Q: What does r2SCAN ΔSCF on r2SCAN+rVV10 geometries give for a C atom (in C4H10AlO; bonded to H, O and 2 C) of the adsorbed product of the step O-H* + AlMe2(OiPr) → O-AlMe(OiPr)* + CH4 on SiO2 (amorphous, 4.1 surface OH per nm²) (adsorbed at an areal density of 0.69/nm²) (remark: its lab check passed, but had no case like this; one small patch, and a learned potential made the glass; the surface is metastable, as it has a lower form; the product may have lower forms)?
A: The BE(C 1s) relative to E_vac of the surface prior to adsorption (single-line experimental calibration) is 291.93 eV.